Computed values

α-cristobalite SiO2(101) with a single-silanol surface concentration of 4.9 × 10¹⁴ cm⁻², reaction O-TiBr3* + H2O → O-TiBr2(OH)* + HBr (co-reactant's ligand exchange; following O-H* + TiBr4 → O-TiBr3* + HBr; the grafted Ti is bonded to one O of the surface), calculated in a cell of 1.63 square nanometers | r2SCAN+rVV10 (remark: charges from the smooth valence density) | effective Bader charge at the TS geometry of the Ti atom taking part in the reaction 2.09 e | effective Bader charge at the TS geometry of the Br atom taking part in the reaction -0.58 e
aluminium nitride (AlN), Co(Al) center, charge -1, spin 3/2, about C3v symmetry, nucleus: Al with 4 N at 1.84 to 1.91 Å, 3.11 Å from the atom with the most spin, mean of 6 alike | HSE (remark: the isotropic part lacks core polarization) | principal ²⁷Al hyperfine coupling of smallest magnitude 0.37 MHz | principal ²⁷Al hyperfine coupling of second-largest magnitude 0.69 MHz | largest-magnitude principal value of the ²⁷Al hyperfine tensor 2.23 MHz
amorphous ternary oxide containing gallium and zinc in a mole ratio of 1 to 5, Zn atom (bonded to 4 O; 3.16 Å from the defect) at an O vacancy with one H 2.4 Å away (charge -1; as H on metal; the missing O was bonded to 4 Zn; the metals nearest to the vacant site are Zn at 1.6 Å, Zn at 1.6 Å, Zn at 1.8 Å, Zn at 2.3 Å and Zn at 3.2 Å) | r²SCAN (remark: not checked against measurements; a learned potential made the glass; the structure isn't a minimum in HSE06; it may ionize in a larger cell; metals trap two of the electrons, and in HSE06 such forms are almost never as stable as charge +1; without the cell's charged background, about 0.2 eV higher per unit of positive charge; with the core hole its sign may differ) | ΔE_B(Zn 1s, initial state) with respect to the pristine-film Zn average -0.55 eV | initial-state Zn 1s core-level binding energy shift relative to the same atom in the defect-free structure 0.14 eV
a-InGaZnO (In:Ga:Zn = 2:1:3), O atom (bonded to 2 In and 2 Zn; 2.98 Å from the defect) at interstitial H (charge -1; as H on metal; nearest metals Zn at 1.7 Å, Zn at 1.7 Å, Zn at 2.5 Å, Zn at 2.7 Å and In at 3.0 Å) | r²SCAN (remark: not checked against measurements; a learned potential made the glass; usually not the lowest form at this charge; includes a lasting rearrangement of the glass; without the cell's charged background, about 0.2 eV higher per unit of positive charge; with the core hole its sign may differ) | ΔE_B(O 1s, initial state) with respect to the pristine-film O average 0.04 eV | initial-state O 1s core-level binding energy shift relative to the same atom in the defect-free structure 0.20 eV
HfO2(-111) (monoclinic, fluorinated, F coverage 18.3 nm⁻²), C atom (bonded to 2 O and C) of intact adsorbed EtCOOH, surface coverage 0.76 nm⁻² | r2SCAN ΔSCF on r2SCAN+rVV10 geometries (remark: not checked against measurements; the surface is metastable, as it has a lower form; a bond of the surface opens; less sure, as electrons probably drifted into a level that the hole pulls down) | core-level shift of C 1s with respect to the C bonded to 2 O and C in gaseous propanoic acid 1.07 eV | final-state (screening) part of the C 1s shift (relative to C bonded to 2 O and C in gaseous EtCOOH) -1.45 eV
antipolar Pbca phase of HfO2 with Sc and W substituted on 6.25% and 3.12% of the cation sites, respectively, zero external stress, random alloy modelled by one Hf29Sc2WO64 SQS | HSE06 on r2SCAN+rVV10 geometries (remark: not checked against measurements) | energy difference from the polar Pca2_1 phase, E − E(Pca2_1) -10.3 meV per formula unit
4H-carborundum, nearest-neighbor As(Si)–P(C) pair, on a hexagonal C lattice site and a quasi-cubic Si lattice site, total spin moment 1 μB in the +1 charge state and 0 μB in the 0 charge state | HSE (remark: one charge is never the lowest (negative U); the same atoms are lower as another defect; from an extrapolated curve; such barriers missed their lab check, and real ones can be far lower) | electron capture barrier E_b (classical, CCD, initial charge state q = +1) 0.01 eV
splitting of the cyclic adsorbate CH2CHCHCHCHCH into adsorbed C6H6 and one hydrogen adatom on the (100) face of rhodium | RPBE//rev-vdW-DF2 (remark: the saddle is mainly another motion than the bond's breaking) | forward activation barrier from the adsorbed reactant 0.29 eV